Within PBEsol, with the gap widened to HSE06's, ZnGa2GeN4 (I-42m) is found to have a high-frequency dielectric constant with the band gap corrected to the HSE06 value of 5.3 and a static relative permittivity εr with the bandgap opened to match HSE06 of 10.0.
Within PBEsol, with the gap widened to HSE06's, K2NaAs (potassium sodium arsenide) (P63/mmc) is found to have a high-frequency dielectric constant with the band gap corrected to the HSE06 value of 7.1 and a static relative permittivity εr with the bandgap opened to match HSE06 of 12.1.
CdSiAsP (I212121) was studied in PBEsol, with the gap widened to HSE06's, where its high-frequency dielectric constant with the band gap corrected to the HSE06 value equals 10.3 and its static relative permittivity εr with the bandgap opened to match HSE06 equals 12.8.
Within PBEsol, with the gap widened to HSE06's, CdGaAsS (R3m) is found to have a high-frequency dielectric constant with the band gap corrected to the HSE06 value of 8.8 and a static relative permittivity εr with the bandgap opened to match HSE06 of 12.1.
Within PBEsol, with the gap widened to HSE06's, rocksaline MgMoN2 is found to have a high-frequency dielectric constant with the band gap corrected to the HSE06 value of 10.6 and a static relative permittivity εr with the bandgap opened to match HSE06 of 14.9.
Within PBEsol, with the gap widened to HSE06's, Mg2CdSe3 (magnesium cadmium selenide) (Cmc21) (carriers: holes) is found to have a high-frequency dielectric constant with the band gap corrected to the HSE06 value of 4.7 and a static relative permittivity εr with the bandgap opened to match HSE06 of 7.6.
ordered BeSiAs0.5P1.5 (C2) was studied in PBEsol, with the gap widened to HSE06's, where its high-frequency dielectric constant with the band gap corrected to the HSE06 value equals 8.7 and its static relative permittivity εr with the bandgap opened to match HSE06 equals 9.8.
Within PBEsol, with the gap widened to HSE06's, LiPN2 (I-42d) is found to have a high-frequency dielectric constant with the band gap corrected to the HSE06 value of 3.8 and a static relative permittivity εr with the bandgap opened to match HSE06 of 8.6.